| Crystal | Space group | Functional | Density [g/cm^3] | Formation energy with respect to competing phases [meV per atom] |
|---|---|---|---|---|
| MgPt₂Ga₂ | P3̄m1, #164 | hybrid DFT (HSE06) | 10.85 | 7 |